NbSnS4 (P2/m)
functional: r2SCAN+rVV10
remark: doubtful: it includes the strain energy of another functional's geometry
enthalpy of mixing ΔH_mix from the P-3m1 end members SnS2 and NbS2: 67.53 meV atom⁻¹